Calculated properties

| Crystal | Symmetry | System | Functional | Remark | Result |
|---|---|---|---|---|---|
| GeSiO4 | Pc | (010) surface, 15.3 Å film | DFT-PBEsol | - | ionization energy 6.74 eV |
| cubic CrAu3 | Pm-3m | (1 1 1) face, t_film = 4.7 Å | DFT-PBEsol | doubtful | density of states within about 0.2 eV of the Fermi level 0.631 states/eV per atom |